## periodic (110) heterostructure of alternating SrTiO3 and BaZrO3 perovskite layers, 3 and 1 cation planes in turn, stress-free, space group Pmc21, pseudocubic axes a ≤ b, single domain at 0 K and fixed strain
DFT (LDA) results
remark: the same calculation in r2SCAN+rVV10 missed its lab check; the cell is polar, so this may be a frozen ferroelectric's response; its symmetry isn't settled; omits the quantum motion that keeps real SrTiO3 non-polar
mean static permittivity: 111
static permittivity normal to the layers: 84.4
static permittivity along a: 146
static permittivity along b: 146
static permittivity along c: 40.2

## Ge–Si bond cleavage in Ge(SiH3)2(OH)-SiH3 (a cluster model of SiGe) by F⁻ in aqueous solution, 3 further explicit waters, etchant at 1 mol/L, associative path
PBE0-D3(BJ)/SMD//B3LYP-D4 results
remark: this method missed its lab check
Gibbs energy of the reactant complex relative to the separated reactants (25 °C): 20.4 kJ/mol
Gibbs energy of the first intermediate relative to the separated reactants (adduct, 25 °C): 43.6 kJ/mol
Gibbs energy of the second transition state relative to the separated reactants (Ge-Si breaks, 25 °C): 145.3 kJ/mol
Gibbs energy of the second intermediate relative to the separated reactants (with the bond broken and a new group on the center, 25 °C): 133.7 kJ/mol
Gibbs energy of the third transition state relative to the separated reactants (H transfer, 25 °C): 140.5 kJ/mol
Gibbs energy of the product complex relative to the separated reactants (25 °C): 53.5 kJ/mol

## beta-trisilicon tetranitride, substitutional Ge impurity at the Si site, in its lowest form at each charge
DD-r²SCAN results
remark: not checked against measurements
relaxation volume (charge -2, Fermi level at the valence band top): 6.4 Å³
relaxation volume (charge -2, Fermi level at the conduction band bottom): 1.9 Å³
slope of the formation energy with tensile biaxial strain in the (001) plane (charge -2, Fermi level at the valence band top): -253 meV/%
slope of the formation energy with tensile strain under uniaxial stress along [100] (charge -2, Fermi level at the valence band top, minimum over orientations): -172 meV/%
slope of the formation energy with tensile strain under uniaxial stress along [100] (charge -2, Fermi level at the valence band top, maximum over orientations): 29 meV/%

## a 4-atom Ni cluster on monolayer WS2, lowest form found, unreacted with the surface
HSE06+D3(BJ)//r²SCAN+rVV10 results
remark: the same calculation in r2SCAN+rVV10 missed its lab check
binding energy per atom against free atoms (positive if bound): 2.32 eV
energy to split into adsorbed clusters of 2 and 2 atoms: 0.42 eV

## F on O's site in amorphous In-Ga-Zn oxide (In:Ga:Zn = 2:1:1), mean over sites, Fermi level at the conduction band minimum, against ½F2 and ½O2
HISS results
remark: a learned potential made the glass; not checked against measurements; some sites trap no further electrons
formation energy (charge +1): -0.49 eV

## organosilicate glass (SiCOH) with CH3/Si = 1/3 (Si30C10O55H30 model), reaction Si-CH3 + HCl → Si-Cl + CH4 of one molecule with one Si-CH3 bond, at one 1.84 Å bond picked for a low transition state, with the attacked Si bonded to 3 O and 1 C, and the leaving C to 3 H and 1 Si at angles of 111°, 111° and 111° to the bond
PBE0-D3(BJ) on r²SCAN+rVV10 geometries results
remark: barely checked against measurements; the glass is a bond-switching model; probably about 0.2 eV too low, to judge by coupled cluster on molecules
transition-state energy (relative to the free gas and the empty glass): 1.59 eV
activation barrier (from the molecule's lowest state beside the bond): 2.02 eV

## Si2ON2 (space group Cmc21), S on O's site
DD-RSH-CAM results
emission width at 300 K (electron capture at charge +1): 0.72 eV

## Cu2O(100) surface bearing 5.6 bridging OH groups per nm², representing the native oxide of copper, reaction O-H* + Ru(dmpd)2 → O-Ru(dmpd)* + Hdmpd (Ru(dmpd)2 = bis(2,4-dimethylpentadienyl)ruthenium), 1.43 nm² cell
HSE06-D3(BJ)//r²SCAN+rVV10 results
remark: r2SCAN+rVV10 missed its lab check on barriers; the saddle may be that of another motion
activation barrier (from the adsorbed state): 1.27 eV
transition-state energy (relative to the separated reactants): 0.15 eV

## bare Rh(111), N atom (bonded to 2 C and Hf, and to Rh of the surface; one of 3 alike) of intact adsorbed Hf(NMe2)4, coverage 1.01 per nm²
PBEsol ΔSCF on r²SCAN+rVV10 geometries results
remark: its lab check passed, but had no case like this
core-level N 1s binding energy (from the Fermi level, calibrated to one measured line): 398.69 eV

## neutral Rh atom interacting with a neutral Ir atom in vacuum, lowest electronic state found, relative to the separate atoms
scalar-relativistic PBE0 results
remark: not checked against measurements; lacks spin-orbit coupling, which matters here
interaction energy (1.1 Å apart): 147.1 eV
interaction energy (1.2 Å apart): 88.68 eV
interaction energy (1.3 Å apart): 53.04 eV
interaction energy (1.4 Å apart): 31.28 eV
interaction energy (1.5 Å apart): 17.64 eV
interaction energy (1.6 Å apart): 9.244 eV

## a-HfO2 with an areal fluorine density of 6.7×10¹⁴ cm⁻², reaction Hf(hfac)3* + F* → Hf vacancy + HfF(hfac)3(g) at a top Hf atom (originally bonded to 5 F and 1 O), 1.19 nm² cell
r²SCAN+rVV10 results
remark: not checked against measurements; a state may be metastable; crowded by its periodic images; one patch of a glass that a learned potential made; the surface is metastable, as it has a lower form
desorption energy of the etch product: 4.51 eV

## Ir(CH2CHCH2)(CH2CCH2)* on Ir(111)
RPBE//rev-vdW-DF2 results
remark: the same calculation in rev-vdW-DF2 missed its lab check
formation energy (against Ir(s), CH4(g) and H2(g)): 6.95 eV

## saddle point for the gas-phase WOCl4 + H2O2 → WO(OOH)Cl3 + HCl protonolysis reaction, singlet path
ωB97X-D3(BJ) results
magnitude of the imaginary frequency: 795 cm-1
total Hirshfeld charge on the first reactant's atoms: -0.01 e

## pristine Ru(0001), C atom (in CH3; bonded to 3 H, and to 3 Ru of the surface) of reacted Pt(MeCp)Me3 (split into C2H6Pt (on Ru), C6H7 (on Ru) and CH3 (on Ru)), coverage 0.99 per nm²
r²SCAN ΔSCF on r²SCAN+rVV10 geometries results
remark: its lab check passed, but had no case like this; other products may be lower
core-level C 1s binding energy (from the Fermi level, calibrated to one measured line): 284.21 eV

## WCl6 adsorbed at the bare (101) facet of anatase-phase TiO2, coverage 0.86 per nm², intact
r²SCAN+rVV10 results
remark: not checked against measurements; at best metastable, as a reacted form is lower in r2SCAN+rVV10
adsorption energy (negative if bound): -0.79 eV

## amorphous 2:3:1 indium-gallium-zinc oxide, Ga atom (neighbours O at 1.82, 1.84 and 1.94 Å; nearest metal In at 3.14 Å; 1.57 Å from the defect) with the most spin in its sphere at an O vacancy (charge +1; the missing O was bonded to 2 In and 1 Ga; nearest metals Ga at 1.6 Å, In at 2.5 Å, In at 2.6 Å, Zn at 2.9 Å and Ga at 2.9 Å)
HSE06 on r²SCAN geometries results
remark: not checked against measurements; a learned potential made the glass; this method's Ga and In couplings were 30 to 70% too small in two measured radicals; the isotropic part lacks core polarization; this form is never the stable one in HSE06
isotropic ⁶⁹Ga hyperfine coupling: 2023 MHz
principal ⁶⁹Ga hyperfine value (smallest in size): 1955 MHz
principal ⁶⁹Ga hyperfine value (middle in size): 1958 MHz
principal ⁶⁹Ga hyperfine value (largest in size): 2154 MHz

## amorphous Ga2O3, Ga atom (with a share of the trapped electrons; neighbours O at 1.87, 1.87 and 1.97 Å; nearest metal Ga at 2.45 Å; 1.27 Å from the defect) at an O vacancy (charge 0; the missing O was bonded to 3 Ga; nearest metals Ga at 1.3 Å, Ga at 1.7 Å, Ga at 3.0 Å, Ga at 3.2 Å and Ga at 3.3 Å)
DFT-r2SCAN results
remark: not checked against measurements; a learned potential made the glass; includes a lasting rearrangement of the glass; with the core hole its sign may differ
initial-state Ga 1s binding-energy shift (relative to its element's mean in the defect-free film): 0.41 eV
initial-state Ga 1s binding-energy shift (relative to the same atom without the defect): 0.57 eV

## reaction W(CH3C(CH2)(CH3)N)((CH3)3CN)* → W((CH3)3CN)* + CH3C(CH2)(CH3)N* on Si-terminated tetragonal WSi2(112)
RPBE//rev-vdW-DF2 results
remark: the saddle has no imaginary mode on a rigid slab
activation barrier from the adsorbed reactant: 1.73 eV

## the reaction Al(C2H5)2(acac)* → Al(C2H5)2* + acac* on Al/Rh-terminated RhAl(110), acac: acetylacetonate
r²SCAN+rVV10//rev-vdW-DF2 results
remark: this method puts whole depositions too far uphill
reaction energy (each species adsorbed separately): 0.73 eV

## the gas-phase dissociative electron attachment e⁻ + c-C4H6F2 → C4H5F2 (SMILES FC1(F)[CH]CC1) + H⁻, parent molecule: 1,1-difluorocyclobutane
PBE0-D3(BJ)//ωB97X-D3(BJ) results
remark: not checked against measurements
thermochemical threshold energy at 0 K: 3.54 eV

## gas-phase reaction AlCl3 → AlCl2 + Cl
a collision-limit estimate on ωB97M(2)//PBE0-D3(BJ) with Lindemann falloff results
remark: not checked against measurements
log10 of an upper bound on the rate constant in s⁻¹ (300 °C, in 100 Pa of N2): -29.6

## the reaction AlH2(iPr-amd)* → AlH(iPr-amd)* + H* on Cu(111), iPr-amd: N,N'-diisopropylacetamidinate
rev-vdW-DF2 results
Al-H distance in the transition state (breaking bond): 1.97 Å
magnitude of the transition state's imaginary frequency (rigid slab): 149 cm-1
net Bader charge on the adsorbate in the transition state: 0.43 e
zero-point correction to the forward barrier: -0.05 eV

## AlCl3 on the TiN(111) surface passivated by 1 ML of oxygen in the next nitrogen lattice sites, a third of it O-H groups and the rest bare O, coverage 1.08 per nm², intact
r²SCAN+rVV10 in VASP results
remark: not checked against measurements; an idealized termination
adsorption energy (against half a free Al2Cl6 molecule): -1.85 eV

## cubic SiC (3C, F-43m) with 3.7% of the carbon atoms replaced by arsenic (1.8×10²¹ cm⁻³), periodic array of neutral dopants, at the undoped r2SCAN lattice, no spin-orbit coupling
HSE06 on r²SCAN geometries results
remark: not checked against measurements
shift on doping of the lowest level into which the valence band edge splits: -0.512 eV
spectral weight of the lowest level into which the valence band edge splits: 18 %
shift on doping of the second-lowest level into which the valence band edge splits: 0.139 eV
spectral weight of the second-lowest level into which the valence band edge splits: 80 %

## Be⁺ + Br + 2e⁻ channel of gas-phase BeBr electron ionization
PBE0-D3(BJ)//ωB97X-D3(BJ) results
remark: not checked against measurements
thermochemical threshold energy at 0 K: 12.40 eV

## the reaction CH3N(C)CHCHN(CH2)CH2* → CH2N(CH2)CHCH* + CH3NC* on Ni-terminated δ-Ni2Si(100) (axes b < a < c)
optB88-vdW//rev-vdW-DF2 results
remark: the same calculation in rev-vdW-DF2 missed its lab check
activation barrier from the adsorbed reactant: 1.20 eV

## the gas-phase dissociative ionization e⁻ + ZnEt(iBu) → ZnEt⁺ + iBu + 2 e⁻
PBE0-D3(BJ)//ωB97X-D3(BJ) results
remark: not checked against measurements
thermochemical threshold energy at 0 K: 9.77 eV

## Ta(NH2)F* + H* → Ta(NH2)* + HF* on the N-terminated ε-TaN(10-11) surface
harmonic transition-state theory on RPBE//rev-vdW-DF2 results
remark: freeing the products takes more than this barrier; a much lower path may exist; a reactant or product has no intact minimum
log10 of the forward rate constant in s⁻¹ (200 °C, per site at unit coverages): -19.0
log10 of the forward rate constant in s⁻¹ (300 °C, per site at unit coverages): -13.2
log10 of the forward rate constant in s⁻¹ (400 °C, per site at unit coverages): -9.1

## rutile SnO2 (space group P42/mnm), W on Sn's site, in its lowest form at each charge
DD-r²SCAN results
remark: not checked against measurements
relaxation volume (charge +2, Fermi level at the valence band top): -3.8 Å³
relaxation volume (charge +2, Fermi level at the conduction band bottom): 13.4 Å³
slope of the formation energy with tensile biaxial strain in the (001) plane (charge +2, Fermi level at the valence band top): 63 meV/%
slope of the formation energy with tensile strain under uniaxial stress along [100] (charge +2, Fermi level at the valence band top): 13 meV/%

## (111) surface of CaF2, ligand transfer F* + BCl3 → Cl* + BFCl2, which hands Cl to a top Ca atom (originally bonded to 7 F), 1.52 nm² cell
transition-state theory on HSE06-D3(BJ)//r²SCAN+rVV10 results
remark: r2SCAN+rVV10 missed its lab check on barriers; a lower path may exist; the products lie above the transition state; the saddle may be that of another motion
log10 of the rate constant of crossing the barrier in s⁻¹ (from the adsorbed state, 150 °C): 8.9
log10 of the rate constant of crossing the barrier in s⁻¹ (from the adsorbed state, 250 °C): 9.6
log10 of the rate constant of crossing the barrier in s⁻¹ (from the adsorbed state, 350 °C): 10.1

## amorphous 3:1:2 indium-gallium-zinc oxide, metal with a share of the trapped electrons at an O vacancy holding one H (charge -1; with two electrons trapped on metals)
r²SCAN ΔSCF results
remark: not checked against measurements; a learned potential made the glass; most sites may ionize in a larger cell; some sites include a lasting rearrangement of the glass; most sites are probably less stable than at charge +1
scatter (1σ) of the core-level In 3d binding-energy shift (over 16 sites where that is In): 0.31 eV

## hydroxylated m-ZrO2(-111) with 4.5 bridging OH/nm², reaction O-H* + Hf(NMe2)4 → O-Hf(NMe2)3* + HNMe2 (Hf(NMe2)4 = tetrakis(dimethylamido)hafnium) at a full inhibitor layer of aniline (bound by aniline + OH* → C6H6N* + H2O; 2.3 per nm²), less one molecule per cell,, 1.33 nm² cell
r²SCAN+rVV10 results
remark: other bonds change too
Bader charge of the reacting H atom at the transition state: 0.55 e
Bader charge of the reacting Hf atom at the transition state: 2.58 e
Bader charge of the reacting N atom at the transition state: -1.25 e